DFT results

Formula; Space group; System; Functional; Remark; Result
monoclinic InGa5PAs5; Cm; -; r2SCAN meta-GGA; -; hole mass (harmonic mean over directions) 0.122 m_e
cubic Ca2MgMoO6; Fm-3m; -; DFT (PBEsol); doubtful; hole mass (harmonic mean over directions) 1.277 m_e
monoclinic Lu3In3Te5Se; Cm; -; r2SCAN meta-GGA; -; "hole mass (harmonic mean over directions) 0.247 m_e; energy of mixing from LuInSe2 and LuInTe2 in the R3m structure 1.208 meV/atom"
monoclinic Ga3Al2As4Sb; Cm; -; DFT (PBEsol); -; hole mass (harmonic mean over directions) 0.126 m_e
orthorhombic diniobium pentoxide; Pmmn; -; r²SCAN+D3(BJ); -; hole mass (harmonic mean over directions) 2.133 m_e
HfSn2S4Se2; C2/m; sheet, 2 layers; DFT-LDA; doubtful: the gap is so narrow that the bands may be inverted; hole mass (harmonic mean over directions) 0.199 m_e
monoclinic In2Po5; C2/m; ultrathin sheet, 1 layer; rVV10; -; hole mass (harmonic mean over directions) 1.281 m_e
tetragonal CaAl2Se4; I422; -; SCAN; doubtful; hole mass (harmonic mean over directions) 1.010 m_e
monoclinic TlHClBr; Cm; -; HLE17; doubtful; hole mass (harmonic mean over directions) 3.510 m_e
monoclinic Na4GaI5; C2/m; -; vdW-DF2; -; hole mass (harmonic mean over directions) 1.134 m_e
BeZn2STe2; P63mc; -; r²SCAN+rVV10+SOC; -; hole mass (harmonic mean over directions) 0.278 m_e
W2S3Te; P2/m; sheet, 2 layers; TASK; -; hole mass (harmonic mean over directions) 1.744 m_e